Simulation summary

formula	case	method	remark	Bader effective charge of molybdenum in the ground state [e]	Bader charge on Mo in the core-hole state, including the charge of the hole [e]
Mo(110) with half a monolayer of O adsorbed at three-fold hollows in a (2×1) pattern	surface Mo atom (bonded to O, H and 10 Mo, and to O of the adsorbate; 1.2 Å below the adsorbate-free surface's top heavy atom) beside the adsorbed product of the step H2O → OH* + H* (H2O dissociates at a bond to H), θ = 0.89 nm⁻²	r2SCAN on r2SCAN+rVV10 geometries	the product may have lower forms	0.71	0.26